At the LAK on r2SCAN geometries level, an O atom (bonded to 2 In, 1 Ga and 1 Zn at 1.94 to 2.32 Å) in amorphous-phase InGaZnO$_4$ (undefected host, quenched structure no. 1) (remark: such values missed their lab check; a learned potential made the glass) shows a ¹⁷O quadrupole coupling C_Q (eQV_zz/h) of -3.12 MHz.